HSE run on silver aluminum sulfide in No. 166, (10-10) facet, 10.1-Å-thick slab finished: ionization potential = 5.74 eV
r²SCAN run on ZrHfAs2S2 in No. 5, neutral Zr antisite on the Hf site, 30-atom supercell, elemental reference states finished: formation energy = -0.23 eV
r²SCAN run on AgMg3Ba4 in No. 123, In substitutional on Mg (14-fold site), substitution level 1/12 finished: density of states within about 0.4 eV of the Fermi level = 0.893 states/eV per atom
evGW@r²SCAN run on RuLi3O4 in No. 13 finished: calculated widest gap near the Fermi level = 3.395 eV, calculated gap between filled and empty levels = 3.395 eV
r²SCAN run on AlPt4Sc2Ge in No. 38, (010) facet, 7.0-Å-thick slab finished: work function = 3.92 eV
r²SCAN run on CaHOF in No. 31, (010) facet, 11.1-Å-thick slab finished: ionization potential = 6.99 eV
LDA run on AlCdCuS3 in No. 8, neutral Cd antisite on the Al site, 36-atom supercell, elemental reference states (remark: doubtful: it includes the strain energy of another functional's geometry) finished: formation energy = 1.86 eV
HSE run on Cu8Ag in No. 148, (10-11) facet, 7.6-Å-thick slab finished: density of states within about 0.2 eV of the Fermi level = 0.244 states/eV per atom
r²SCAN run on Au2Pd5Te in No. 139, (100) facet, 10.2-Å-thick slab finished: surface energy = 1.19 J/m²
GGA-PBEsol run on Ta4N5 in I4/m, (100) surface, 6.8 Å film finished: work function = 3.03 eV
r²SCAN+SOC run on RhZn7 in Fm-3m, Ir substituting for Rh, 1 in 4 finished: density of states within about 0.4 eV of the Fermi level = 0.327 states/eV per atom
r²SCAN-L run on LaPdAuAg in R3m, neutral Pd vacancy, 32-atom cell, from the pure elements (remark: doubtful: it includes the strain energy of another functional's geometry) finished: formation energy = 0.81 eV
GGA-PBEsol run on Sr2RuH6 in Fm-3m, (110) surface, 8.0 Å film finished: electron affinity = 2.10 eV
vdW-DF-cx run on IrSbAs, (001) thin film, thickness: approx. 9 Å, indexing: ordered cell, substitution: P for outermost As finished: density of states within about 0.2 eV of the Fermi level = 0.412 states/eV per atom
GGA-PBEsol run on IrAg2BaF8 in No. 10, neutral interstitial Li, supercell size: 36 atoms finished: density of states within about 0.4 eV of the Fermi level = 0.437 states/eV per atom, spin polarisation near the Fermi level = -31.26 %, net spin moment of the cell = 1.997 μB, largest spin moment on one atom = 0.388 μB
SevenNet-0 (machine-learned potential) run on Ba2Ca2Au4BiSb3 in Cm finished: shear modulus (Hill average) = 11.54 GPa, Young's modulus (Hill average) = 31.60 GPa, highest zone-centre vibration of the computed cell = 136.9 cm⁻¹, energy of mixing from BaCaAu2Sb2 and BaCaAu2Bi2 in the P-3m1 structure = -4.184 meV/atom, Poisson's ratio (Hill average) = 0.369, longitudinal speed of sound in a polycrystal = 2.624 km/s
r²SCAN run on MoV10 in No. 12 finished: density of states within about 0.4 eV of the Fermi level = 1.442 states/eV per atom
r²SCAN run on IrFeTi2 in No. 225, (110) facet, 4.3-Å-thick slab (remark: doubtful) finished: work function = 4.30 eV
rVV10 run on Ti2PS2 in No. 166, 2D slab, thickness of 2 layers finished: calculated band gap = 0.00 eV
GGA-PBEsol run on Ba3As2S8 in P-3m1 finished: volume = 25.9 Å³ per atom
r²SCAN run on GaPdLa in No. 187, Hg substitutional on Ga, substitution level 1/12 finished: substitution energy = 0.40 eV
PET-MAD-S 1.6 (machine-learned potential) run on AlZnY2 in No. 38, neutral Zn vacancy defect, 24-atom supercell, elemental reference states finished: formation energy = 1.58 eV
r²SCAN+D4 run on Cu2Ag3 in No. 139, (110) facet, 5.9-Å-thick slab finished: surface energy = 1.42 J/m²
GGA-PBEsol run on Bi2HgSn2 in No. 127 finished: volume = 29.2 Å³ per atom